Formula	Case	Functional	Remark	Energy of mixing from GeBiSbTe4 and GeBiSbSe4 as such sheets [meV/atom]
GeBiSbTe2Se2	two-dimensional (2D) nanosheet	LAK	doubtful: the cell and its end members may not have kept one structure	28.78
GeBiSbTe3Se	two-dimensional (2D) nanosheet	GGA-PBEsol	doubtful: it includes the strain energy of another functional's geometry	2.338